DFT-r2SCAN run on InGaAlP3 (P3m1, trigonal), (0001)-plane biaxial strain: +1.5% finished: energy relative to the unstrained cell = 5.272 meV/atom, mean in-plane stress, positive in tension = 2.519 GPa
DFT-r2SCAN run on Cd2Zn3S2Te3 (R3m), +0.8% biaxial strain in the (0001) plane finished: energy relative to the unstrained cell = 1.055 meV/atom, mean in-plane stress, positive in tension = 0.761 GPa
DFT-PBEsol run on ordered Ga0.125Al0.875N (Cmmm, orthorhombic), (001)-plane biaxial strain: +1% finished: energy relative to the unstrained cell = 3.336 meV/atom, mean in-plane stress, positive in tension = 6.396 GPa
r²SCAN+D3(BJ) run on ordered NbOI0.5Br1.5 (P1, triclinic), uniaxially strained by +3% along [010] finished: energy relative to the unstrained cell = 6.448 meV/atom, uniaxial stress, positive in tension = 2.845 GPa
rVV10 run on HfSn3S3Se5 (P3m1), +1.5% uniaxial strain along [11-20] finished: energy relative to the unstrained cell = 1.609 meV/atom, uniaxial stress, positive in tension = 1.329 GPa
PET-OMAD-S (machine-learned potential) run on ordered CsCuTe0.75Se0.25 (Cm, monoclinic), uniaxially strained by -1.5% along [100] finished: energy relative to the unstrained cell = 0.448 meV/atom, uniaxial stress, positive in tension = -0.233 GPa
MACE-MPA-0 (machine-learned potential) run on Li2MgBr4 (Cmmm, orthorhombic), [100]–[001] shear strain: +0.75% finished: energy relative to the unstrained cell = 0.035 meV/atom, shear stress = 0.062 GPa
DFT-r2SCAN run on half-Heusler TiPtGe, ε = +2% along [111], all other strain components zero finished: energy relative to the unstrained cell = 5.790 meV/atom, uniaxial stress, positive in tension = 5.420 GPa
MACE-MPA-0 (machine-learned potential) run on BaSrTe2 (R-3m), +3% uniaxial strain along [11-20], other dimensions held finished: energy relative to the unstrained cell = 6.092 meV/atom, uniaxial stress, positive in tension = 1.551 GPa
MACE-MPA-0 (machine-learned potential) run on ZnGaAlS2O2 (C2, monoclinic), (001)-plane biaxial strain: -1% finished: energy relative to the unstrained cell = 1.700 meV/atom, mean in-plane stress, positive in tension = -1.667 GPa
DFT-r2SCAN run on Al2Se3 (aluminium selenide) (Cc, monoclinic), (001)-plane biaxial strain: -1% finished: energy relative to the unstrained cell = 1.127 meV/atom, mean in-plane stress, positive in tension = -0.735 GPa
DFT-PBEsol run on zinc-blende cadmium selenide (F-43m, cubic), uniaxially strained by +1% along [110] finished: energy relative to the unstrained cell = 0.374 meV/atom, uniaxial stress, positive in tension = 0.436 GPa
DFT-r2SCAN run on ordered Ga0.25Al0.75P0.25As0.75 (Amm2, orthorhombic), (001)-plane biaxial strain: +3% finished: energy relative to the unstrained cell = 14.69 meV/atom, mean in-plane stress, positive in tension = 3.435 GPa
GFN1-xTB (tight binding) run on NiSi2 (nickel disilicide) (Fm-3m, cubic), (110)-plane biaxial strain: -1.5% finished: energy relative to the unstrained cell = 1.839 meV/atom, mean in-plane stress, positive in tension = -1.077 GPa
PET-MAD-S 1.6 (machine-learned potential) run on ordered Cd0.4Zn0.6O (Cm, monoclinic), uniaxially strained by -2.4% along [100] finished: energy relative to the unstrained cell = 2.743 meV/atom, uniaxial stress, positive in tension = -2.742 GPa
SevenNet-l3i5 (machine-learned potential) run on hexagonal-diamond Ge (P63/mmc), +2.4% biaxial strain in the (11-20) plane, other dimensions held finished: energy relative to the unstrained cell = 10.63 meV/atom, mean in-plane stress, positive in tension = 2.800 GPa